We ran a dielectric-dependent hybrid with spin–orbit coupling on the LaAl$_{x}$Sc$_{1-x}$O$_{3}$ (x = 0.25)/PbHfO$_{3}$ interface grown on NdScO$_{3}$(001) and found that its ΔE$_{v}$ (LaAl$_{0.25}$Sc$_{0.75}$O$_{3}$ relative to PbHfO$_{3}$) is -0.652 eV, its calculated band gap of LaAl$_{0.25}$Sc$_{0.75}$O$_{3}$ is 6.26 eV and its calculated band gap of PbHfO$_{3}$ is 3.10 eV.